amorphous InGaZnO4, Zn atom (bonded to 4 O at 1.93 to 2.01 Å), non-defective cell, melt-quench realization 2 / LAK on r²SCAN geometries (remark: such values missed their lab check; a learned potential made the glass) / ⁶⁷Zn NMR quadrupolar coupling parameter C_Q: 22.3 MHz